Formula	Space group	System	Functional	Remark	Substitutional energy [eV]
InGaAl2N4	P-42m	Si substituting for Al, 1 in 8	r2SCAN meta-GGA	-	2.17
Bi3N8V3	Pm	antimony incorporated on the bismuth sublattice (site 1 of 3), 1 in 6	RPBE	doubtful: it includes the strain energy of another functional's geometry	-0.33
Cu3Au-type MnPt3	-	copper incorporated on the manganese sublattice, 1 in 8	MACE-MPA-0 (machine-learned potential)	-	1.14
CHfNZr	P4/mmm	lead incorporated on the hafnium sublattice, 1 in 8	DFT (PBE)	-	6.98
In4TeSe2S	P3m1	N substituting for S, 1 in 4	DFT-LDA	doubtful: it includes the strain energy of another functional's geometry	2.40
LiNaNb2O6	R3	zinc incorporated on the sodium sublattice, 1 in 4	PET-OMat-S (machine-learned potential)	-	1.77
GeLi2PbSe4	I-4	antimony incorporated on the lead sublattice, 1 in 4	PBE+D3(BJ)	doubtful: it includes the strain energy of another functional's geometry	1.43
Cd2HgS2Se	P3m1	indium incorporated on the mercury sublattice, 1 in 4	DFT (PBEsol)	doubtful: it includes the strain energy of another functional's geometry	-0.35
ilmenite-type MnGeO3	R-3	In substituting for Ge, 1 in 8	DFT (PBEsol)	-	0.75
MoSe4Te4W3	Pm	antimony incorporated on the tungsten sublattice (next to 4 Se, 2 Te and 2 W), 1 in 6	rev-vdW-DF2	doubtful: it includes the strain energy of another functional's geometry	2.44
SnMoS4	P-6m2	Sc substituting for Sn, under -2% of biaxial strain in the (0001) plane, 1 in 4	PBE+D3(BJ)	-	-3.71
As3Cd4Rb	R-3m	selenium incorporated on the arsenic sublattice (8-fold site), 1 in 12	DFT (PBE)	doubtful: it includes the strain energy of another functional's geometry	-0.32
ordered Hf0.6Zr0.4Se2	P-3m1	antimony incorporated on the selenium sublattice (site 1 of 5), 1 in 30	r2SCAN meta-GGA	doubtful: it includes the strain energy of another functional's geometry	3.01
ordered W0.25Mo0.75Te2	Pm	antimony incorporated on the tellurium sublattice (site 1 of 8), 1 in 16	rev-vdW-DF2	-	0.70
ordered CdS0.75Te0.25	P3m1	chlorine incorporated on the sulfur sublattice (site 2 of 3), 1 in 12	WC	doubtful: it includes the strain energy of another functional's geometry	0.61
AlB2-type HfB2	P6/mmm	Ga substituting for B, 1 in 16	MACE-MPA-0 (machine-learned potential)	-	3.44